compound, space group, system, method, result
ZrTaIr6, P4/mmm, "Zr_{Ir}[0] center (site 1 of 2), 32-atom simulation cell", rev-vdW-DF2, electronic density of states near the Fermi level (within about 0.4 eV) 0.575 states/eV per atom
Hf2S, P63/mmc, "Mo substituting for Hf, 1 in 16", vdW-DF-C09, electronic density of states near the Fermi level (within about 0.4 eV) 0.572 states/eV per atom
TiAl2, I4/mmm, "neutral Al vacancy, 27-atom cell", mBEEF, electronic density of states near the Fermi level (within about 0.4 eV) 0.616 states/eV per atom
L10 CoPt, P4/mmm, "Lu substituting for Pt, 1 in 16", mBEEF, electronic density of states near the Fermi level (within about 0.4 eV) 0.835 states/eV per atom; spin polarisation in the vicinity of the Fermi level -59.04 %; net spin magnetization integrated over the cell 36.1 μ_B; largest single-site spin moment (m_max) 2.128 μ_B
Ba3LaSn2O9, P-3m1, "La_{Ba}[0] center (site 2 of 2), 30-atom simulation cell", HISS, electronic density of states near the Fermi level (within about 0.4 eV) 0.499 states/eV per atom
Hf20Pd11Pt, I4/mmm, -, r2SCAN+rVV10, electronic density of states near the Fermi level (within about 0.4 eV) 0.707 states/eV per atom
Pt12AuSb3, P4/mmm, "neutral Pt vacancy (site 1 of 5), 32-atom cell", OFR2, electronic density of states near the Fermi level (within about 0.4 eV) 0.497 states/eV per atom
Y2Sc2BiTe3, Cmmm, -, r2SCAN, electronic density of states near the Fermi level (within about 0.4 eV) 0.650 states/eV per atom; Voigt–Reuss–Hill shear modulus 31.15 GPa; VRH Young's modulus 80.23 GPa; energy relative to the composition-weighted average of Sc4BiTe3 and Y4BiTe3 in their Cmmm forms 22.17 meV per atom; Poisson's ratio νH in the Hill approximation 0.288; isotropic aggregate VP 4.057 km/s